DFT results

DFT (r2SCAN) gives AlZn2Mo (P4/mmm) (remark: without LO-TO splitting) a top zone-centre optical mode of 341 cm-1.
MACE-MPA-0 (machine-learned potential) gives Sn3SiGe4 (Amm2) (+1% biaxial strain in the (100) plane) a lowest optical phonon frequency at Γ (imaginary shown as negative) of 44.32 cm-1.
SevenNet-l3i5 (machine-learned potential) gives Cs2FBr (R-3m) a formation energy per atom of -2.25 eV/atom.
vdW-DF-cx gives SiHF3 (Cmc21) (remark: without LO-TO splitting) a top zone-centre optical mode of 2290 cm-1.